DFT results

## ordered CsMgP0.5As0.5 (No. 99)
DSH results
computed band gap Eg: 2.2 eV

## MgGa2Te3Se (P1)
HSE06 results
computed minimum direct band gap: 2.372 eV

## Ni2Nb3 (No. 139)
LDA results
density of states N(E) averaged over approximately EF ± 0.2 eV: 0.941 states/eV per atom

## IrRbTe2 (No. 164)
MS2 results
volume: 29 Å3/atom

## niobium indium carbide (No. 166), at the lattice parameters of Zr2InC
TM results
computed band gap Eg: 0.0 eV
experiment: unstrained Nb2InC (P63/mmc): band gap = 0 eV (a metal, no gap)

## BaLi2Se2 (No. 164)
HSE06 results
computed band gap Eg: 3.4 eV

## PdZr2Hf (No. 123)
HSE06 results
lowest optical phonon frequency at Γ (imaginary shown as negative): 89.45 cm-1

## AgCo2Zr2 (No. 71), -1.5% (001) biaxial strain
PET-OMat-S (machine-learned potential) results
strain-induced change in total energy: 4.668 meV/atom
average in-plane stress (tensile positive): -3.053 GPa

## ordered Mg0.5Zn0.5S0.5Se0.5 (No. 115), +1% (001) biaxial strain
r2SCAN+D4 results
volume: 23 Å3/atom

## ScNa2AsS4 (No. 10)
PBEsol results
mh* (harmonic average over directions): 0.414 m_0
modulus of rigidity (Hill average): 35.35 GPa
polycrystalline Young's modulus (Hill): 87.22 GPa
Poisson's ratio from the Hill-averaged bulk and shear moduli: 0.234
polycrystalline longitudinal elastic wave velocity vl: 5.731 km/s

## Cu4Ti3 (No. 139), -0.5% strain applied along the [001] axis
r2SCAN results
mean lateral strain ε_lat: 0.172 %

## ordered CdS0.25Se0.5Te0.25 (No. 99)
r2SCAN results
remark: without LO-TO splitting
highest optical phonon frequency at Γ: 243 cm-1

## PbMnSr2Te4 (No. 10), at the lattice parameters of Sr2CaPbTe4
PBEsol+DMFT results
max. long-lived d moment (PM state): 4.891 Bohr magnetons
maximum short-time (τ = 0) d-shell moment: 4.902 Bohr magnetons

## Al2ZnAuY (No. 107)
LDA results
formation energy: -0.6 eV/atom

## Ti2Ba3S6 (No. 139), +0.5% (001) biaxial strain
PBEsol results
remark: without LO-TO splitting
highest optical phonon frequency at Γ: 390 cm-1

## AlGaCaTe4 (No. 125)
MS1 results
formation energy: -0.8 eV/atom

## TlSeS (No. 14)
PET-MAD-S 1.6 (machine-learned potential) results
modulus of rigidity (Hill average): 8.73 GPa
polycrystalline Young's modulus (Hill): 23.51 GPa
Poisson's ratio from the Hill-averaged bulk and shear moduli: 0.347
polycrystalline longitudinal elastic wave velocity vl: 2.502 km/s
transverse sound velocity vt of the polycrystalline aggregate: 1.211 km/s
Debye temperature ΘD from the average sound velocity: 131.4 K

## NaCsS (No. 194)
PBEsol results
remark: doubtful
mh* (harmonic average over directions): 0.730 m_0

## Nb4Hf (No. 166), at the lattice parameters of TiNb4
PBEsol results
lowest optical phonon frequency at Γ (imaginary shown as negative): 118.1 cm-1

## AgAu2 (No. 139)
vdW-DF3-opt2 results
density of states N(E) averaged over approximately EF ± 0.2 eV: 0.278 states/eV per atom
average Fermi velocity: 12.09 10⁵ m/s

## A15 trichromium silicide, -1.2% (001) biaxial strain
PET-OMat-S (machine-learned potential) results
strain-induced change in total energy: 5.315 meV/atom
average in-plane stress (tensile positive): -6.383 GPa

## La3Al2 (Immm)
PBEsol results
volume: 28 Å3/atom

## zinc-blende magnesium telluride, +1% strain applied along the [001] axis
PBEsol results
remark: without LO-TO splitting
highest optical phonon frequency at Γ: 239 cm-1
experiment: unstrained MgTe (phase not stated): zone-centre TO phonon = 235 cm⁻¹ (300 K, Raman spectroscopy)

## ZnRhHf2 (No. 123)
PBEsol results
bulk modulus B: 154 GPa